r2SCAN+rVV10 run on GeSe₂ in non-crystalline form, reaction Ge-Se + NH3 → Ge-NH2 + H-Se of one molecule with one Ge-Se bond, at one 2.35 Å bond picked as typical, with the attacked Ge bonded to 4 Se, and the leaving Se to 2 Ge at an angle of 107° to the bond, in the product (remark: a learned potential made the glass) finished: Bader charge of the attacked Ge = 1.27 e, Bader charge of the leaving Se = -0.35 e, Bader charge of the molecule's N = -1.33 e, Bader charge of the transferred H = 0.06 e
r2SCAN+rVV10 run on amorphous GeSe, reaction Ge-Ge + NH3 → Ge-NH2 + H-Ge of one molecule with one Ge-Ge bond, at one 2.6 Å bond picked as typical, with the attacked Ge bonded to 3 Se and 1 Ge, and the leaving Ge to 2 Se and 1 Ge at angles of 94° and 103° to the bond, at the transition state (remark: a learned potential made the glass; the attacked bond doesn't fully break) finished: Bader charge of the attacked Ge = 0.98 e, Bader charge of the leaving Ge = 0.60 e, Bader charge of the molecule's N = -1.28 e, Bader charge of the transferred H = 0.01 e